Computed values

When an O atom (bonded to 2 In and 1 Ga at 2.00 to 2.12 Å) in In-Ga-Zn oxide (amorphous, 2:2:1 metal atomic ratio) (quenched structure 6, no defects) is calculated with r2SCAN with semicore states (remark: such values missed their lab check; a learned potential made the glass), the C_Q(¹⁷O) is 3.42 MHz.
When an O atom (bonded to 3 In and 1 Zn; 2.67 Å from the defect) at an O vacancy holding two H (charge +2; as one H on metal and a hydroxyl; the missing O was bonded to 3 In and 1 Ga; nearest metals Ga at 1.9 Å, In at 2.3 Å, In at 2.4 Å, In at 2.6 Å and In at 3.5 Å) in low-density a-InGaZnO4 model with ρ = 5.53 g·cm⁻³ is calculated with LAK on r2SCAN geometries (remark: such values missed their lab check; a learned potential made the glass; includes a lasting rearrangement of the glass), the C_Q(¹⁷O) is 3.14 MHz.
We ran r2SCAN on an O atom (bonded to 2 In, 1 Ga and 1 Zn; to 1 In, 1 Ga and 1 Zn without the defect; 4.00 Å from the defect) at interstitial H (charge -1; as a hydroxyl; nearest metals In at 2.6 Å, In at 2.7 Å, Zn at 2.8 Å, Ga at 2.8 Å and Zn at 3.2 Å) in In-Ga-Zn oxide (amorphous, 2:1:1 metal atomic ratio) (remark: such values missed their lab check; a learned potential made the glass; it may ionize in a larger cell; metals trap two of the electrons, and in HSE06 such forms are almost never as stable as charge +1) and found that its C_Q(¹⁷O) is -2.79 MHz and its asymmetry parameter η of the electric field gradient tensor is 0.85.
When an O atom (bonded to 1 In and 2 Ga; 3.78 Å from the defect) at interstitial H (charge +1; as a hydroxyl; nearest metals Ga at 2.4 Å, In at 2.6 Å, Ga at 2.9 Å, In at 3.0 Å and In at 3.2 Å) in amorphous In-Ga oxide (In:Ga = 1:1) is calculated with r2SCAN (remark: such values missed their lab check; a learned potential made the glass), the C_Q(¹⁷O) is 5.16 MHz and the asymmetry parameter η of the electric field gradient tensor is 0.33.